Calculated properties

monoclinic Ba8PdO2 (C2/m, monoclinic) by r²SCAN+rVV10 -> log moment slope with log volume -0.28, hydrostatic bulk modulus 10.1 GPa
ordered scheelite-type Bi3FeMo2O12 by r²SCAN+U -> log moment slope with log volume 0.02, hydrostatic bulk modulus 80.0 GPa
hexagonal Ni6CuSb (P-6m2, hexagonal) by r2SCAN -> log moment slope with log volume 2.80, hydrostatic bulk modulus 189 GPa
trigonal Ti3VAl2N2 (P3m1, trigonal) by r2SCAN -> log moment slope with log volume 5.39, hydrostatic bulk modulus 164 GPa
tetragonal Sc4TiIn5 (P4/mmm, tetragonal) by r2SCAN -> log moment slope with log volume 0.83, hydrostatic bulk modulus 75.7 GPa
tetragonal Sr2RhIr3Sb4 (P-4m2, tetragonal) by r2SCAN -> log moment slope with log volume 4.41, hydrostatic bulk modulus 114 GPa
tetragonal Hf2VPd9 (P4/mmm, tetragonal) by r2SCAN -> log moment slope with log volume 0.99, hydrostatic bulk modulus 188 GPa
rhombohedral Hf2VFe3 (R-3m, rhombohedral) by r2SCAN -> log moment slope with log volume 2.01, hydrostatic bulk modulus 135 GPa